When a 2D sheet of BiSbSeTe₂ (space group C2/m) (1L nanosheet) is calculated with PET-MAD-S 1.6+D3(BJ) (machine-learned potential), the heat of formation is -0.23 eV/atom. We ran DFT (LDA) on a 2D sheet of cadmium chloride (CdCl₂) (space group R-3m) (3 monolayers) and found that its electron affinity χ is 4.71 eV. We ran GLLB-SC on a 2D sheet of hafnium zirconium sulfide (HfZrS₄) (space group P2/m) (2 monolayers) (remark: doubtful) and found that its CBM effective mass is 0.47 m_0. We ran DFT-PBE on indium molybdenum oxide (In₂MoO₆) (space group P4₂/mnm) and found that its cell volume per atom is 12.7 Å^3/atom. When the (110) surface of L10 NiCu (space group P4/mmm) (7.0 Å film) is calculated with DFT (LDA), the work function is 5.18 eV. When the (110) face of tungsten molybdenum nitride (WMoN) (space group Imma) (4.5 Å thick film) is calculated with DFT-r2SCAN, the work function is 4.16 eV. When a film, in (100) orientation, of MgSiO₃ (~12 Å thick, indexed on the ordered crystal's axes, outermost O replaced by S) is calculated with DFT-PBEsol, the average nearest-neighbor distance is 1.752 angstrom, the thickness between the outermost atoms is 13.24 angstrom and the nearest-neighbour distance from a substitution site to the rest of the slab is 2.078 angstrom. We ran DFT-PBE on cesium rubidium tin chloride (CsRbSnCl₆) (space group F-43m) and found that its CBM effective mass is 0.53 m_0.